Relaxed structures from a DFT study of C on Si's site near the interface of SiO2 on the polar faces of 4H-SiC (model 3)

They can include metastable forms and reference structures, such as a clean host or a free molecule. Learned potentials proposed many of the starting structures, and made any amorphous part.

A periodic cell (C91H8O62Si119), relaxed in r2SCAN:
280
Lattice="11.0972 0 0 -0.4268 11.089 0 -0.2774 0.1456 26.3739" pbc="T T T"
C 1.825 2.104 0.579
C 4.087 4.512 0.58
C 3.256 7.54 0.576
C 2.495 10.445 0.634
C 7.999 0.803 0.73
C 5.014 1.544 0.658
C 7.098 3.761 0.689
C 1.125 5.216 0.717
C 5.511 9.661 0.665
C 10.976 0.024 0.764
C 10.067 3.015 0.762
C 9.256 5.969 0.793
C 6.267 6.703 0.756
C 0.274 8.179 0.756
C 8.449 8.959 0.805
Si 3.651 2.743 1.131
Si 2.835 5.757 1.243
Si 6.705 2.042 1.315
Si 0.665 3.496 1.314
Si 8.795 4.255 1.337
Si 5.809 4.978 1.299
Si -0.147 6.451 1.349
Si 7.978 7.196 1.337
Si 4.993 7.962 1.296
Si 1.947 8.658 1.346
Si 4.233 10.916 1.284
Si 9.679 1.287 1.373
Si 10.139 9.416 1.408
Si 7.153 10.191 1.38
Si 1.475 0.511 1.494
C 3.67 2.757 3.09
C 9.693 1.288 3.247
C 6.694 2.029 3.2
C 0.72 3.496 3.198
C 8.82 4.246 3.222
C 5.825 4.984 3.186
C 2.856 5.743 3.152
C -0.124 6.465 3.23
C 7.982 7.218 3.223
C 4.986 7.952 3.187
C 2.01 8.69 3.218
C 7.141 10.166 3.247
C 4.157 10.899 3.182
C 1.585 0.529 3.302
C 10.137 9.422 3.275
Si 3.308 1.05 3.829
Si 5.395 3.257 3.794
Si 2.432 4.006 3.794
Si 10.536 4.741 3.849
Si 7.542 5.481 3.839
Si 4.557 6.224 3.817
Si 1.584 6.952 3.847
Si 3.722 9.18 3.839
Si 6.281 0.307 3.853
Si 0.291 1.794 3.885
Si 8.399 2.526 3.857
Si 9.692 7.693 3.874
Si 6.698 8.437 3.85
Si 0.731 9.892 3.917
Si 8.847 10.651 3.888
C 6.283 0.301 5.738
C 3.301 1.05 5.725
C 8.414 2.521 5.741
C 5.413 3.259 5.697
C 2.444 4.007 5.7
C 10.556 4.744 5.738
C 7.557 5.482 5.728
C 4.568 6.226 5.711
C 1.593 6.964 5.737
C 6.703 8.435 5.738
C 3.719 9.182 5.732
C 0.311 1.789 5.761
C 9.7 7.699 5.759
C 0.741 9.912 5.788
C 8.849 10.651 5.767
Si 6.7 2.031 6.349
Si 3.718 2.776 6.347
Si 5.844 4.989 6.338
Si 1.596 0.558 6.391
Si 9.698 1.291 6.38
Si 0.745 3.519 6.369
Si 8.846 4.253 6.356
Si 2.871 5.729 6.355
Si -0.111 6.472 6.377
Si 7.989 7.207 6.367
Si 4.995 7.944 6.361
Si 2.023 8.681 6.393
Si 10.127 9.42 6.407
Si 7.137 10.155 6.375
Si 4.149 10.903 6.366
C 6.71 2.029 8.226
C 3.721 2.775 8.228
C 8.864 4.258 8.231
C 5.854 4.991 8.22
C 2.873 5.731 8.242
C 8.004 7.212 8.244
C 4.999 7.944 8.244
C 4.15 10.902 8.246
C 1.596 0.563 8.281
C 9.71 1.29 8.251
C 0.752 3.519 8.255
C -0.1 6.484 8.262
C 2.024 8.687 8.278
C 10.136 9.429 8.292
C 7.146 10.15 8.255
Si 7.15 3.762 8.835
Si 10.982 0.068 8.929
Si 8.001 0.793 8.864
Si 4.995 1.544 8.866
Si 2.031 2.291 8.911
Si 10.139 3.013 8.874
Si 4.146 4.493 8.869
Si 1.172 5.247 8.897
Si 9.291 5.987 8.877
Si 6.298 6.721 8.86
Si 3.297 7.449 8.906
Si 0.322 8.206 8.936
Si 8.434 8.925 8.919
Si 5.434 9.668 8.88
Si 2.449 10.415 8.91
C 8.004 0.782 10.734
C 4.996 1.544 10.746
C 7.167 3.764 10.696
C 6.314 6.725 10.733
C -0.115 0.079 10.836
C 2.042 2.303 10.817
C 10.147 3.005 10.752
C 4.15 4.494 10.753
C 1.174 5.253 10.787
C 9.314 5.992 10.756
C 3.296 7.448 10.807
C 0.334 8.223 10.848
C 8.452 8.917 10.827
C 5.439 9.663 10.761
C 2.453 10.427 10.802
Si 6.722 2.032 11.289
Si 8.885 4.259 11.325
Si 5.876 4.994 11.297
Si 1.603 0.58 11.447
Si 9.669 1.306 11.438
Si 0.738 3.534 11.411
Si 2.879 5.709 11.439
Si -0.09 6.489 11.447
Si 8.022 7.17 11.431
Si 5.02 7.93 11.383
Si 7.152 10.15 11.391
Si 4.172 10.905 11.397
Si 3.763 2.788 11.459
Si 2.049 8.717 11.477
Si 10.149 9.451 11.512
C 6.723 2.012 13.097
C 5.868 4.999 13.108
C 8.922 4.274 13.153
C 1.606 0.619 13.332
C 0.716 3.55 13.287
C 5.032 7.895 13.252
C 7.144 10.126 13.264
C 4.199 10.901 13.28
C 9.621 1.318 13.368
C 3.804 2.793 13.429
C 2.884 5.685 13.362
C -0.059 6.508 13.352
C 8.035 7.126 13.351
C 2.086 8.749 13.4
C 10.16 9.48 13.466
Si 6.334 0.35 13.794
Si 4.638 6.148 13.844
Si 6.745 8.363 13.838
Si 3.367 1.04 13.931
Si 0.242 1.838 13.87
Si 8.288 2.672 13.874
Si 5.654 3.318 13.887
Si 10.53 4.797 13.919
Si 7.54 5.283 13.884
Si 1.67 6.999 13.947
Si 2.411 3.941 14.005
Si 9.726 7.704 14.003
Si 3.86 9.173 13.962
Si 8.784 10.673 14.007
Si 0.809 10.017 14.069
C 7.162 3.749 15.112
O 6.485 0.578 15.408
O 4.85 5.916 15.448
O 3.435 0.843 15.549
O 0.079 2.004 15.477
O 1.869 7.122 15.548
H 9.717 7.672 15.483
O 6.713 8.232 15.458
O 2.123 3.682 15.633
O 10.268 4.934 15.563
O 4.241 9.142 15.589
O 8.471 10.668 15.638
O 0.999 10.282 15.708
H 7.16 3.742 16.198
Si 1.081 2.741 16.522
Si 5.559 8.719 16.49
Si 7.132 11.095 16.484
Si 2.388 0.203 16.616
Si 4.72 5.992 17.057
Si 1.986 6.821 17.122
Si 10.628 5.048 17.154
O 1.718 1.506 17.312
O 6.309 9.925 17.271
O 3.176 5.781 17.444
O 7.976 1.145 17.527
O 0.204 3.628 17.541
O 0.59 6.187 17.508
O 5.214 7.489 17.478
O 5.555 4.839 17.779
O 2.664 10.556 17.837
O 2.246 8.1 18.002
O 9.459 5.52 18.175
Si 2.542 9.387 18.924
Si 7.63 1.645 19.015
O 7.065 3.154 18.978
Si 5.747 4.068 19.198
O 4.486 3.188 19.623
O 3.969 9.198 19.65
O 6.568 0.642 19.717
Si 9.714 6.085 19.7
O 8.991 1.635 19.892
O -0.337 7.3 20.021
O 1.311 9.395 19.979
O 8.266 6.632 20.154
O 6.037 5.191 20.327
O 3.028 1.017 20.35
O 10.276 4.786 20.504
O 5.962 7.807 20.728
Si 3.887 2.227 20.838
Si 6.834 6.468 20.877
Si 0.575 8.309 20.937
Si 4.728 8.818 21.017
Si 6.247 0.563 21.318
Si 9.068 1.487 21.5
O 5.198 1.707 21.716
O 5.337 10.154 21.707
O 10.262 0.481 21.88
O 3.18 3.291 21.869
Si 10.327 4.207 22.007
O 3.673 8.085 22.004
O -0.35 9.11 22.002
O 7.661 0.914 22.063
O 2.391 5.793 22.138
O 9.364 2.93 22.16
Si 2.239 7.392 22.345
O 7.164 6.199 22.446
O 0.694 3.837 22.55
Si 2.248 4.271 22.676
Si 10.048 10.292 22.816
O 9.731 5.388 22.942
O 8.585 9.715 23.264
Si 8.336 5.933 23.501
O 1.974 7.699 23.975
O -0.192 10.737 24.146
O 2.666 4.281 24.273
O 8.749 7.298 24.259
Si 8.054 8.731 24.404
O 5.289 4.13 24.621
O 7.799 4.943 24.641
O 6.458 8.532 24.56
O 7.225 2.416 24.679
O 4.018 9.167 24.678
O 6.244 11.046 24.691
O 4.109 6.456 24.755
O 9.402 1.095 24.851
Si 3.207 7.79 25.039
Si 3.932 4.869 25.09
Si 7.799 1.027 25.247
Si 6.768 3.855 25.205
Si 5.469 9.69 25.176
Si -0.169 0.65 25.359
O 1.05 1.882 25.615
O 8.522 9.428 25.793
O 1.981 10.712 25.762
H 4.789 1.625 25.936
H 9.78 3.18 26.04
H 0.8 5.359 25.992
H 6.02 6.853 26.036
H -0.012 8.349 26.033
H 9.005 6.121 26.08

A periodic cell (C183H16O124Si237), relaxed in HSE06:
560
Lattice="10.6704 11.089 0 -11.524 11.089 0 -0.2774 0.1456 26.3739" pbc="T T T"
C 4.12 4.505 0.589
C 3.254 7.499 0.554
C 3.681 15.573 0.617
C 2.846 18.561 0.582
C 1.952 2.185 0.749
C -0.974 3.016 0.738
C 1.145 5.222 0.747
C -5.595 9.638 0.685
C 5.497 9.655 0.669
C -3.499 11.875 0.684
C 7.601 11.883 0.671
C -6.499 12.616 0.703
C 4.594 12.616 0.716
C -1.4 14.101 0.744
C -4.387 14.857 0.68
C 6.698 14.853 0.692
C 0.033 0.056 0.75
C -1.808 5.969 0.798
C -4.793 6.705 0.776
C 6.305 6.716 0.754
C 0.323 8.174 0.801
C -2.591 8.979 0.822
C 8.506 8.978 0.817
C -8.689 10.411 0.833
C 2.402 10.416 0.842
C -0.397 11.144 0.763
C 1.523 13.272 0.766
C 0.719 16.308 0.756
C -2.234 17.057 0.803
C -0.098 19.261 0.796
Si 2.859 5.751 1.248
Si -7.814 13.847 1.23
Si 0.721 3.5 1.344
Si -2.257 4.244 1.33
Si -6.093 7.935 1.31
Si 4.996 7.947 1.28
Si -6.914 10.884 1.283
Si 4.178 10.887 1.29
Si -1.76 12.353 1.288
Si 9.34 12.356 1.28
Si -4.791 13.119 1.314
Si 6.303 13.116 1.32
Si 3.279 13.836 1.257
Si -2.679 15.333 1.333
Si -5.679 16.075 1.298
Si 5.409 16.067 1.315
Si 2.431 16.823 1.272
Si -0.113 6.457 1.375
Si -3.077 7.204 1.356
Si 2.02 8.662 1.374
Si -0.876 9.447 1.419
Si -3.929 10.18 1.375
Si 7.168 10.185 1.36
Si 0.293 14.586 1.353
Si -0.538 17.546 1.377
Si -3.503 18.295 1.353
Si 1.601 19.744 1.368
Si -1.3 20.536 1.41
Si -9.902 11.634 1.623
Si 1.19 11.634 1.635
C 0.742 3.501 3.234
C -2.248 4.238 3.222
C 2.88 5.735 3.167
C -3.086 7.216 3.239
C -6.095 7.94 3.204
C 5 7.944 3.185
C -3.937 10.161 3.246
C 7.16 10.163 3.235
C -6.933 10.889 3.198
C 4.162 10.888 3.203
C -1.801 12.364 3.209
C 9.298 12.366 3.203
C -4.802 13.113 3.202
C 6.296 13.11 3.207
C 3.289 13.849 3.178
C -7.806 13.855 3.16
C 0.314 14.588 3.241
C -2.675 15.327 3.224
C -5.67 16.072 3.19
C 5.424 16.068 3.203
C 2.452 16.818 3.183
C -3.515 18.306 3.235
C -0.103 6.46 3.257
C 2.034 8.666 3.262
C -0.926 9.426 3.293
C -0.53 17.549 3.258
C 1.61 19.754 3.257
C -1.351 20.516 3.285
C -9.913 11.634 3.413
C 1.182 11.632 3.424
Si 2.455 4.006 3.824
Si -3.528 5.475 3.842
Si 4.577 6.219 3.823
Si 6.714 8.433 3.842
Si -5.228 11.388 3.848
Si 5.869 11.386 3.848
Si -3.091 13.599 3.841
Si 8.008 13.599 3.84
Si -6.093 14.348 3.817
Si 5.004 14.344 3.826
Si 2.026 15.091 3.836
Si -3.955 16.565 3.838
Si 4.15 17.304 3.837
Si 0.307 1.795 3.908
Si -0.537 4.737 3.865
Si 1.607 6.945 3.87
Si -1.377 7.696 3.885
Si -4.381 8.431 3.853
Si -7.359 9.17 3.862
Si 3.737 9.169 3.86
Si -2.224 10.652 3.879
Si 8.874 10.653 3.871
Si -8.183 12.141 3.883
Si 2.912 12.136 3.894
Si -0.122 12.882 3.914
Si -0.965 15.826 3.866
Si 1.18 18.034 3.872
Si -1.804 18.787 3.88
Si 0.338 20.975 3.943
Si 0.763 9.885 3.951
C 2.46 4.004 5.73
C -3.523 5.476 5.737
C 4.582 6.219 5.723
C -4.38 8.428 5.745
C 6.715 8.429 5.737
C -5.227 11.384 5.741
C 5.87 11.384 5.741
C -3.091 13.601 5.738
C 8.007 13.602 5.738
C -6.086 14.347 5.717
C 5.012 14.345 5.724
C 2.032 15.09 5.737
C -3.952 16.565 5.733
C 4.156 17.306 5.732
C 0.318 1.79 5.787
C -0.528 4.741 5.757
C 1.609 6.952 5.764
C -1.38 7.695 5.774
C -7.361 9.175 5.756
C 3.736 9.174 5.756
C 0.758 9.9 5.823
C -2.232 10.647 5.769
C 8.865 10.649 5.763
C -8.197 12.138 5.77
C 2.899 12.134 5.777
C -0.11 12.877 5.792
C -0.956 15.83 5.758
C 1.182 18.042 5.764
C -1.808 18.786 5.769
C 0.332 20.992 5.816
Si -4.805 13.112 6.349
Si -5.663 16.074 6.347
Si 0.757 3.517 6.386
Si -2.235 4.244 6.359
Si 2.885 5.723 6.375
Si -0.097 6.465 6.392
Si -3.092 7.2 6.37
Si -6.087 7.937 6.372
Si 5.01 7.936 6.369
Si 2.039 8.669 6.412
Si -0.956 9.414 6.416
Si -3.945 10.149 6.372
Si 7.153 10.149 6.367
Si -6.928 10.896 6.382
Si 4.169 10.893 6.384
Si -9.914 11.644 6.403
Si 1.182 11.641 6.408
Si -1.815 12.373 6.386
Si 9.285 12.375 6.383
Si 6.294 13.112 6.35
Si -7.785 13.866 6.368
Si 3.312 13.863 6.371
Si 0.328 14.604 6.387
Si -2.665 15.333 6.356
Si 5.436 16.073 6.351
Si 2.458 16.811 6.377
Si -0.525 17.555 6.387
Si -3.521 18.29 6.363
Si 1.612 19.76 6.409
Si -1.383 20.506 6.409
C -2.225 4.25 8.24
C -4.806 13.108 8.231
C 6.293 13.109 8.232
C -2.655 15.337 8.236
C -5.665 16.075 8.234
C 5.435 16.074 8.237
C -3.512 18.292 8.246
C 0.762 3.517 8.276
C 2.882 5.726 8.268
C -0.089 6.477 8.283
C -3.084 7.203 8.253
C -6.089 7.934 8.259
C 5.007 7.933 8.258
C 2.035 8.674 8.302
C -0.953 9.419 8.306
C -3.943 10.14 8.258
C 7.156 10.14 8.254
C -6.936 10.893 8.264
C 4.161 10.891 8.265
C -9.919 11.646 8.297
C 1.178 11.642 8.301
C -1.81 12.369 8.259
C 9.29 12.371 8.257
C -7.792 13.864 8.251
C 3.306 13.861 8.251
C 0.334 14.602 8.274
C 2.455 16.813 8.266
C -0.517 17.565 8.275
C 1.608 19.765 8.297
C -1.379 20.51 8.298
Si -3.939 3.755 8.835
Si -4.371 14.843 8.832
Si 2.04 2.286 8.921
Si -0.949 3.006 8.876
Si 4.149 4.492 8.892
Si 1.181 5.242 8.919
Si -1.796 5.981 8.885
Si -4.79 6.713 8.866
Si 6.307 6.713 8.864
Si 3.306 7.439 8.927
Si -2.655 8.915 8.92
Si -5.655 9.658 8.883
Si 5.444 9.657 8.881
Si -8.64 10.404 8.916
Si 2.457 10.4 8.921
Si -0.536 11.147 8.931
Si 10.563 11.148 8.927
Si -3.518 11.871 8.861
Si 7.582 11.872 8.857
Si -6.523 12.627 8.872
Si 4.576 12.625 8.87
Si 1.613 13.372 8.919
Si -1.379 14.092 8.872
Si 3.725 15.577 8.887
Si 0.753 16.328 8.91
Si -2.225 17.069 8.874
Si 2.879 18.528 8.921
Si -0.097 19.286 8.941
Si -3.08 20.004 8.914
Si 0.331 8.196 8.951
C -3.93 3.758 10.698
C -4.78 6.716 10.741
C -3.524 11.859 10.731
C 7.578 11.861 10.725
C -1.377 14.081 10.749
C -4.366 14.845 10.694
C -5.207 17.805 10.74
C -0.114 0.068 10.836
C -0.946 2.997 10.755
C 4.139 4.495 10.788
C 1.177 5.248 10.822
C -1.774 5.987 10.771
C 3.298 7.435 10.84
C -2.644 8.906 10.83
C -5.658 9.651 10.767
C 5.443 9.651 10.764
C -8.644 10.41 10.81
C 2.455 10.405 10.816
C -0.543 11.156 10.839
C -6.534 12.627 10.755
C 4.567 12.624 10.753
C -9.481 13.383 10.831
C 1.619 13.379 10.825
C 3.718 15.577 10.779
C 0.749 16.331 10.807
C -2.205 17.073 10.756
C 2.87 18.522 10.828
C -3.067 19.994 10.824
C 0.339 8.213 10.872
C -0.09 19.3 10.859
Si -2.211 4.252 11.316
Si -5.222 4.986 11.298
Si -4.805 13.112 11.277
Si 6.297 13.113 11.272
Si -2.645 15.337 11.3
Si -5.653 16.078 11.302
Si 0.738 3.524 11.419
Si -3.074 7.16 11.432
Si -6.076 7.919 11.385
Si 5.024 7.921 11.388
Si -3.946 10.139 11.381
Si 7.157 10.14 11.372
Si -6.928 10.894 11.392
Si 4.172 10.892 11.389
Si -9.919 11.653 11.437
Si 1.178 11.651 11.436
Si -1.86 12.384 11.423
Si 9.241 12.386 11.42
Si 0.311 14.606 11.405
Si -3.499 18.248 11.424
Si 2.868 5.711 11.494
Si -0.082 6.485 11.479
Si -9.048 8.7 11.487
Si 2.05 8.697 11.507
Si -0.951 9.44 11.51
Si -7.766 13.873 11.473
Si 3.334 13.867 11.468
Si 2.444 16.792 11.469
Si -0.513 17.569 11.455
Si -1.374 20.528 11.505
C -2.178 4.267 13.142
C -5.24 4.99 13.111
C -4.811 13.09 13.086
C 6.293 13.093 13.079
C -2.616 15.349 13.119
C -5.671 16.085 13.116
C 7.147 10.117 13.241
C 0.709 3.535 13.302
C -6.071 7.883 13.256
C 5.034 7.889 13.26
C -3.96 10.112 13.253
C -6.907 10.889 13.277
C 4.196 10.888 13.273
C -9.919 11.69 13.32
C 1.178 11.686 13.316
C -1.916 12.397 13.35
C 9.185 12.4 13.341
C 0.282 14.614 13.284
C -3.492 18.199 13.345
C -0.055 6.507 13.405
C -3.071 7.111 13.354
C -9.015 8.73 13.421
C 2.437 16.768 13.425
C -0.487 17.582 13.373
C 2.86 5.695 13.471
C 2.086 8.732 13.455
C -0.947 9.468 13.462
C -7.73 13.881 13.456
C 3.37 13.87 13.451
C -1.365 20.555 13.461
Si 0.236 1.809 13.838
Si -2.813 2.662 13.848
Si -4.358 8.353 13.83
Si 6.751 8.361 13.819
Si -5.198 11.427 13.77
Si 5.905 11.428 13.754
Si -0.189 12.892 13.834
Si -3.243 13.752 13.846
Si -0.578 4.784 13.916
Si -3.562 5.271 13.871
Si 4.637 6.151 13.867
Si -8.166 12.121 13.92
Si 2.932 12.11 13.921
Si -5.874 14.398 13.88
Si 5.224 14.394 13.876
Si -1.011 15.856 13.877
Si -3.986 16.36 13.864
Si 4.205 17.228 13.853
Si -1.389 7.697 14.011
Si -7.24 9.163 13.958
Si 3.869 9.169 13.971
Si -2.322 10.664 13.985
Si 8.785 10.668 13.973
Si 1.963 15.007 14.031
Si 1.224 18.092 14.023
Si -1.808 18.779 13.998
Si 2.387 3.924 14.056
Si 1.648 7.021 14.102
Si -10.291 10.002 14.059
Si 0.794 10.005 14.059
C -3.937 3.734 15.09
C -4.358 14.827 15.088
O 0.07 1.887 15.448
O 6.747 8.273 15.442
O -5.058 11.645 15.385
O 6.036 11.645 15.368
O -0.332 12.967 15.446
O 4.869 5.962 15.477
H -1.42 7.685 15.493
O -4.39 8.237 15.453
O -8.112 11.938 15.542
O 2.978 11.891 15.543
O -1.319 15.924 15.507
O 4.424 17.007 15.461
H -1.827 18.75 15.48
O -0.857 4.903 15.558
O -6.864 9.13 15.588
O 4.264 9.135 15.599
O -2.635 10.656 15.617
O 8.478 10.681 15.605
O 2.037 3.642 15.686
O -10.092 10.254 15.704
O 0.955 10.261 15.703
O 1.627 14.729 15.662
O 1.35 18.294 15.658
O 1.738 7.248 15.761
H -3.936 3.721 16.174
H -4.352 14.822 16.173
Si -3.977 11.076 16.443
Si 7.135 11.109 16.421
Si 0.988 2.659 16.522
Si -5.543 8.72 16.479
Si 5.604 8.752 16.476
Si 0.592 13.747 16.508
Si 1.926 11.246 16.589
Si -9.142 11.266 16.592
Si -0.539 4.933 17.147
Si 4.761 6.08 17.073
Si -1.008 15.98 17.09
Si 4.279 17.106 17.058
Si 1.439 17.853 17.21
Si 1.88 6.818 17.333
O -4.795 9.926 17.261
O 6.34 9.962 17.259
O -9.846 12.542 17.329
O 1.28 12.548 17.329
O 7.509 12.299 17.419
O -0.028 3.439 17.514
O 3.24 6.008 17.539
O -5.872 7.499 17.486
O 5.324 7.54 17.501
O -3.575 12.24 17.466
O -0.413 14.532 17.5
O 0.158 16.98 17.478
O 2.743 16.959 17.471
O 0.701 5.819 17.591
O -8.393 10.54 17.81
O 2.609 10.454 17.805
O -6.011 15.94 17.775
O 5.045 15.896 17.781
O -2.188 16.581 18.026
O -1.646 5.641 18.106
O 1.412 18.944 18.399
O 1.853 7.82 18.643
Si -3.897 12.731 18.947
Si 7.202 12.73 18.92
O -4.478 14.234 18.945
O 6.651 14.243 18.969
Si -5.782 15.159 19.166
Si 5.352 15.177 19.195
Si 2.569 10.392 19.418
Si -8.499 10.519 19.425
Si -1.868 17.347 19.447
O -0.986 18.723 19.439
Si -1.26 6.436 19.509
O -0.292 7.799 19.466
O 6.112 11.762 19.64
O -7.037 14.231 19.59
C 1.042 8.168 19.722
O -4.965 11.753 19.683
O 8.595 12.609 19.732
O 4.108 14.245 19.69
Si 0.517 19.288 19.717
O 3.909 9.58 19.834
O -2.513 12.705 19.787
O -7.238 9.607 19.902
O 1.189 9.554 19.876
O -9.911 9.807 19.855
O -2.722 6.899 20.036
O -3.311 17.743 20.028
O 2.623 11.915 20.05
O -8.448 12.013 20.061
O -4.91 5.268 20.224
O -1.073 16.247 20.348
O -5.501 16.254 20.315
O -0.584 5.313 20.467
O 5.914 7.806 20.506
O -5.134 7.9 20.454
Si -4.172 6.626 20.713
Si 3.417 13.186 20.738
Si -7.66 13.261 20.738
Si -4.718 17.582 20.786
O 1.414 7.56 20.926
Si -6.271 8.917 21.003
Si 4.829 8.904 20.979
O 0.996 18.667 21.145
Si 5.878 11.661 21.25
Si -5.23 11.681 21.29
Si 8.657 12.737 21.334
Si -2.469 12.797 21.393
O 4.587 12.535 21.648
O -1.597 3.149 21.685
O 5.654 10.119 21.682
O -5.502 10.151 21.738
O -6.484 12.625 21.652
O 2.487 14.061 21.73
O -8.57 14.159 21.716
Si -0.703 4.474 21.842
O -2.118 14.299 21.828
Si -1.145 15.583 21.815
O 7.187 12.339 21.925
O 2.761 5.717 22.049
O -7.21 8.06 21.992
O 3.817 8.148 21.971
O 9.69 11.696 21.996
O -1.395 11.782 22.029
O -3.916 12.332 21.977
O 2.41 16.725 22.067
Si 2.462 7.305 22.166
O -3.901 6.412 22.298
Si 2.109 18.309 22.265
O 0.287 15.199 22.421
O -4.399 17.378 22.364
O 0.724 4.105 22.47
Si 2.323 4.261 22.6
Si 1.89 15.286 22.599
O -1.83 16.676 22.771
O -1.477 5.387 22.901
O 8.804 9.57 23.272
O -2.366 9.681 23.284
Si -2.843 6.004 23.435
Si 9.509 11.019 23.443
Si -3.243 17.028 23.427
Si -1.606 11.098 23.468
O 2.017 7.656 23.736
O 1.655 18.64 23.823
O -11.22 11.044 24.119
O -0.139 11.053 24.138
O 2.766 4.187 24.17
O -2.352 7.302 24.245
O 2.28 15.236 24.187
O -2.939 18.315 24.333
Si -3.005 8.739 24.432
Si -3.465 19.809 24.431
O -3.493 5.052 24.538
O 6.45 8.692 24.507
O 8.576 11.847 24.453
O -2.507 11.968 24.482
O -3.649 15.884 24.469
O -4.605 8.573 24.564
O -6.188 15.34 24.602
O 4.034 6.439 24.73
O -7.096 9.055 24.682
O 3.952 9.146 24.659
O -5.107 11.048 24.673
O 5.913 11.175 24.686
O -4.502 13.474 24.694
O 6.85 13.581 24.668
O 4.81 15.087 24.651
O 3.673 17.432 24.77
Si -7.895 7.681 25.041
Si 3.134 7.771 24.981
Si 3.934 4.858 25.092
Si 3.476 15.853 25.117
Si -5.685 9.631 25.209
Si 5.367 9.72 25.184
Si -3.95 12.069 25.207
Si 7.166 12.103 25.191
Si -4.746 14.961 25.198
Si 6.314 14.975 25.217
Si -10.703 11.49 25.571
Si 0.389 11.49 25.587
O 1.358 1.973 25.724
O 0.935 13.057 25.741
O -2.534 9.414 25.814
O 8.56 9.384 25.807
O -9.353 10.561 25.799
O 1.734 10.555 25.808
H -1.218 3.186 26.015
H 0.802 5.358 26.024
H 6.052 6.863 26.033
H -6.763 12.742 25.979
H 4.32 12.749 25.992
H -1.642 14.271 26.021
H 0.385 16.443 26.033
H -2.055 6.135 26.083
H -5.047 6.845 26.056
H 0.039 8.332 26.079
H -2.48 17.218 26.088
H -0.382 19.415 26.074
